First-principles data

r2SCAN predicts that a Ga atom (bonded to 4 O; 3.62 Å from the defect) at an O vacancy holding one H (charge +1; as H on metal; the missing O was bonded to 2 Ga and 2 Zn; nearest metals Zn at 1.7 Å, Ga at 1.9 Å, Ga at 2.3 Å, Zn at 2.4 Å and Ga at 3.4 Å) in amorphous In-Ga-Zn oxide (In:Ga:Zn = 1:3:2) (remark: not checked against measurements; a learned potential made the glass; without the cell's charged background, about 0.2 eV higher per unit of positive charge; with the core hole its sign may differ) has an initial-state contribution to the Ga 1s binding energy shift from the average over Ga atoms in the defect-free film of 0.12 eV and a Ga 1s BE shift (initial state only, same atom, defective minus pristine) of 0.02 eV.
LAK on r2SCAN geometries gives Ga-doped Si3Ge (P-4m2, 1.56% of Ge sites substituted, 1.9×10²⁰ cm⁻³) (ordered alloy, periodic array of neutral dopants, at the undoped r2SCAN lattice, no spin-orbit coupling) (remark: the same calculation in HSE06 missed its lab check) an optical effective mass of the undoped host at the same hole concentration in the rigid-band approximation of 0.328 mₑ and an unscreened plasma energy of the undoped host in the rigid-band approximation at the same hole concentration of 0.890 eV.
optB86b-vdW on r2SCAN geometries gives Cr on W's site in WN [Pm-3m] (rich limits set by the pure elements or spontaneous vacancies, ignoring other compounds) (remark: not checked against measurements) a Cr impurity formation energy in the W-rich limit, referenced to bulk Cr of 0.49 eV and a Cr impurity formation energy in the N-rich limit, referenced to bulk Cr of -0.59 eV.
PBEsol ΔSCF on r2SCAN+rVV10 geometries gives a Si atom (in F3Si; bonded to 3 F, and to Ge of the surface) of reacted SiF4 (split into F3Si (on Ge) and F (on Si)) on bare Si0.5Ge0.5(100), with buckled dimers (p(2×2)) (coverage 0.82 per nm²) (remark: its lab check passed, but had no case like this; one random arrangement of the alloy; other products may be lower) a Si 2p3/2 binding energy (referenced to the vacuum level of the adsorbate-free surface, calibrated to one measured line) of 107.57 eV and a Si 2p3/2 BE shift from the substrate signal of 3.28 eV.
r2SCAN gives the V_Ti–N complex in titanium diboride [No. 191] (remark: not checked against measurements) a base-10 logarithm of the number of vacancies per host atom needed to bind half of the nitrogen atoms at 100 °C of -26.0, a base-10 logarithm of the number of vacancies per host atom needed to bind half of the nitrogen atoms at 400 °C of -14.7 and a base-10 logarithm of the number of vacancies per host atom needed to bind half of the nitrogen atoms at 800 °C of -9.4.
r2SCAN+rVV10//rev-vdW-DF2 predicts that CHCC adsorbed on Al/Co-terminated CoAl(110) precovered with 6.6 O per nm² (0.91 nm² cell) (remark: the same calculation in rev-vdW-DF2 missed its lab check on clean surfaces; the energy of spin polarization is rev-vdW-DF2's; the slab's lower magnetic state isn't used) has a ΔEf [CH4(g)/H2(g) reference] of 4.31 eV and a shift in adsorption energy vs. the clean surface (positive if weaker) of -0.39 eV.
r2SCAN gives the complex formed by a native O interstitial and Ga on the Zn site in IGZO [No. 10] (with its cations ordered, net spin 1 μB at charge 0 and 0 μB at charge -1) (remark: one charge is never the lowest (negative U); such energies were too low in their lab check) a vertical optical transition energy for electron ionization at q = -1 of 1.75 eV.
HSE06 on r2SCAN+rVV10 geometries gives a coherent periodic TiO2/GeO2 multilayer in the anatase structure with (100)-oriented layers (3 and 1 cation planes in turn, stress-free, space group Pmma) (remark: not checked against measurements) a theoretical electronic band gap of 3.8 eV.
rev-vdW-DF2 predicts that a cluster of 6 Nb atoms on the bare monoclinic HfO2(-111) surface (unreacted with the surface) (remark: the same calculation in r2SCAN+rVV10 missed its lab check; the flat form isn't level) has an E_upright/heaped − E_flat of -0.98 eV.
DD-RSH-CAM gives a vanadium substitutional on Ga in α-gallium oxide (remark: this method missed its lab check) a maximum stable charge state of 2 e and a lowest stable defect charge state of -1 e.
HSE06 ΔSCF on r2SCAN geometries predicts that the complex formed by a Be substitutional on B and As on the B site in c-boron arsenide (charge -1, atom: As with 3 B at 2.05 to 2.06 Å and 1 Be at 2.13 Å, 2.1 Å from the defect) (remark: such values missed their lab check; one k-point can split like atoms by about 0.3 eV) has an As 3d core-level shift (CLS) referenced to the ideal bulk crystal of -0.94 eV.
PBEsol predicts that Ge-for-Rh substitution at the Σ5 (310)[001] symmetric tilt grain boundary in RhAl of CsCl type (one solute atom per 0.84 nm²) (remark: not checked against measurements) has an effect of solute on work of separation, per solute atom, Rice-Wang (positive = cohesion-enhancing, negative = embrittling), ground-state solute site on either fracture surface of -2.42 eV.
PBEsol on r2SCAN+rVV10 geometries gives a shorted capacitor of polar (Pca21) Hf0.5Zr0.5O2 (111) between Rh(111) electrodes (6 cation planes thick, ordered alloy, fcc Rh strained to fit the film, abrupt single-domain model, polarization counted from cubic fluorite, with 1/2 N added for each outermost cation at its top interface, polarized away from the top interface) (remark: not checked against measurements; includes any change in the interface's reconstruction) an uncorrected N incorporation energy at the stoichiometric interface, referenced to N2 at 0 K of 0.00 eV per N added.
r2SCAN predicts that vacancy-mediated migration of Sc in tungsten [No. 229] (on W's site, paired with a vacancy of W) (remark: not checked against measurements) has a barrier to long-range 3D migration of 1.89 eV, an E_saddle,max (solute hops) − E_min (solute–vacancy pair) of 0.88 eV and a vacancy–solute binding energy, positive for attraction of 0.10 eV.
r2SCAN+rVV10 predicts that a surface In atom (bonded to 5 O, and to N of the adsorbate; 1.1 Å below the adsorbate-free surface's top heavy atom) beside the adsorbed product of the step O-Sn(NMe2)3* + H2O → O-Sn(NMe2)2(OH)* + HNMe2 (earlier: Sn(NMe2)4 binds at O-H and loses NMe2 as HNMe2) on hydroxylated bixbyite In2O3(111), with 3.4 bridging OH per nm² (coverage 0.56 per nm²) (remark: the product may have lower forms) has a shortest In–O bond length of 2.14 angstrom, a length of the longest indium–oxygen bond of 2.39 angstrom and a d(In–N_ads) of 2.33 angstrom.
r2SCAN+rVV10 gives the band of the symmetric N-H stretch of weakly hydrogen-bonded NH2 bonded to Hf and Si (the higher in wavenumber of 2 such; one mode per cell) at the reacting site before the step N-HfCl(NH2)2* + NH3 → N-Hf(NH2)3* + HCl (earlier: HfCl4 binds at N-H and loses Cl as HCl, then NH3 replaces the grafted group's Cl with NH2, releasing HCl (twice)) on β-Si3N4(0001) with NH2 and NH coverages of 6.0 and 6.0 nm⁻² (1.5 nm² cell) (remark: such values missed their lab check in r2SCAN+rVV10) a harmonic wavenumber of 3499 cm-1 and a harmonic freq. (deuterated, H → D) of 2530 cm-1.
r2SCAN predicts that a pair of substitutional vanadium (replacing copper) and interstitial oxygen atoms in copper [No. 225] (108-site supercell, 3.01 Å apart, sharing 3 host neighbours, O beside 6 Cu) has a d_min(O-Cu) of 1.96 angstrom.
r2SCAN+rVV10 gives the clean Ag(111) surface after uptake of 3.5 Br atoms/nm² (0.86 nm² cell) (remark: this method missed its lab check on level shifts) a work function of 5.33 eV and a work-function difference, modified minus unmodified surface of 0.82 eV.
binary-encounter-Bethe (BEB) theory on Hartree-Fock orbitals with an ωB97M-V threshold gives gaseous YCp2H (name: bis(cyclopentadienyl)hydridoyttrium) (remark: not checked against measurements) an electron-impact total ionization cross section (TICS) at 10 eV of 1.11 Å², an electron-impact total ionization cross section (TICS) at 12 eV of 3.13 Å², an electron-impact total ionization cross section (TICS) at 15 eV of 5.83 Å², an electron-impact total ionization cross section (TICS) at 20 eV of 11.2 Å², an electron-impact total ionization cross section (TICS) at 30 eV of 18.9 Å² and an electron-impact total ionization cross section (TICS) at 50 eV of 25.1 Å².
ωB97M-V//r2SCAN+rVV10 gives the reaction Si* + Hhfac(g) → Si(hfac)* + H* (on O) at a top Si atom (originally bonded to 4 O) on amorphous SiO2 presenting 1.4 free OH per nm² (1.45 nm² cell) (remark: not checked against measurements; a state may be metastable; another Si also takes a fifth neighbour, which the equation doesn't show; one patch of a glass that a learned potential made; the site is in a strained three-membered ring; the surface is metastable, as it has a lower form) a ligand uptake energy (negative = exothermic) of -1.64 eV.
HSE06 (partly with r2SCAN force constants) + T-matrix and Boltzmann transport gives a B substitutional on O in magnesium oxide [No. 225] (neutral, 3 unpaired electrons) (remark: the same calculation in r2SCAN missed its lab check; leaves out scattering by the defect's spin or reorientation) a κL at 300 K with 1 × 10¹⁷ defects/cm³ of 54.9 W m-1 K-1, a lattice thermal conductivity at 300 K for a defect concentration of 1 × 10¹⁸ cm⁻³ of 54.8 W m-1 K-1, a lattice thermal conductivity (LTC) with 1 × 10^19 defects/cm^3 at T = 300 K of 53.8 W m-1 K-1, a κL at 300 K with 1 × 10²⁰ defects/cm³ of 46.9 W m-1 K-1 and a phonon thermal conductivity at 300 K and a defect density of 1 × 10²¹ cm⁻³ of 29.0 W m-1 K-1.
CCSD(T)//ωB97X-D3(BJ) gives the gas-phase dissociative ionization e⁻ + Ta(NEt)I3 → TaI3⁺ + NEt + 2 e⁻ (remark: not checked against measurements) a thermochemical threshold at 0 K of 13.40 eV.
DD-PBE0 on HSE06 geometries predicts that the complex formed by a Si substitutional on Hf and a C substitutional on O in ordered Hf0.5Zr0.5O2 [No. 7] (polar orthorhombic phase, Hf and Zr in alternate (001) planes, charge +1, spin 1/2, on the O site with 2 Hf and 1 Zr at a mean 2.11 Å, about C1 symmetry, nucleus: Zr with 7 O at 2.02 to 2.87 Å and 1 C at 2.45 Å, 2.45 Å from the atom with the most spin) (remark: the sign means little, as η is near 1) has a CQ(⁹¹Zr) of 31.2 MHz.
r2SCAN+rVV10//rev-vdW-DF2 gives Al(CH3)2Cl(ad) → Al(CH3)2(ad) + Cl(ad) on Al/Ir-terminated IrAl(110) precovered with CH3 at 7.8 × 10¹⁴ cm⁻² (1.02 nm² cell) (remark: the same calculation in rev-vdW-DF2 missed its lab check on clean surfaces' barriers; the surface itself rearranges; the layer rearranges into a higher form than its reference, and a lower one may exist) an activation barrier relative to the adsorbed reactant of 2.44 eV and an Ea,app (from the gas-phase reactant) of 1.67 eV.
ωB97X-D3(BJ) gives gaseous Nb(iPr)F4⁺ (doublet, cation of: tetrafluoro(isopropyl)niobium) a ZPE correction of 2.750 eV.
r2SCAN gives a H substitutional on S in cubic zinc sulfide a Bader charge on H for defect charge state q = +1 of -0.45 e and a Bader charge on H for defect charge state q = -1 of -0.46 e.
r2SCAN+rVV10 predicts that layered hexagonal GaN alloyed with Li and Ti (4.17% and 8.33% of the cation sublattice, respectively), flat layers imposed (stress-free, one quasi-random Ga42Ti4Li2N48 cell) has a CN_eff(N) of 3.7 and a mean interatomic distance from N to its bonded neighbors of 1.954 angstrom.
r2SCAN gives an O atom (bonded to 1 Ga and 2 Zn; to 2 Ga and 2 Zn without the defect; 1.62 Å from the defect) at interstitial H (charge +1; as a hydroxyl; nearest metals Ga at 2.3 Å, Ga at 2.4 Å, Ga at 2.6 Å, Zn at 2.6 Å and Zn at 3.0 Å) in amorphous oxide of Ga and Zn in the atomic ratio 2:1 (remark: such values missed their lab check; a learned potential made the glass) a ¹⁷O C_Q of -3.76 MHz and a quadrupole asymmetry parameter η of 0.83.
HSE06 predicts that Sc on Sn's site in Zn2SnO4 [P4122] has a minimum Sc–O interatomic distance in charge state +1 of 2.03 angstrom, an off-center distance of the Sc dopant, charge state +1 of 0.25 angstrom, a minimum Sc–O interatomic distance in charge state -1 of 2.03 angstrom and an off-center distance of the Sc dopant, charge state -1 of 0.06 angstrom.
r2SCAN+rVV10 predicts that a top Zr atom (originally bonded to 6 F) carrying 4 CH3COO (the surface has 4 F fewer) on β-ZrF4(100) surface (1.54 nm² cell) (remark: a state may be metastable) has a Bader partial charge on the zirconium atom of 2.86 e, a total net charge on the ligands (Bader) of -2.57 e, a Δz of the Zr atom (positive outward) of 0.18 angstrom, a d_min(Zr–surface) of 2.10 angstrom and a residual coordination number of the Zr atom to the surface of 4.
rev-vdW-DF2 predicts that the reaction Ru(PF3)3* → Ru(PF3)2* + PF3* on Al/Ru-terminated RuAl(110) (remark: this method missed its lab check) has an activation barrier relative to the adsorbed reactant of 0.17 eV.
HSE06 on r2SCAN+rVV10 geometries gives HfO2 in the tetragonal P42/nmc structure with S substituted on 6.25% of the anion sites (stress-free, Hf32O60S4 cell) (remark: not checked against measurements; the tetragonal cell is distorted, and is tetragonal only on average) a theoretical electronic band gap (counting any defect levels) of 4.5 eV.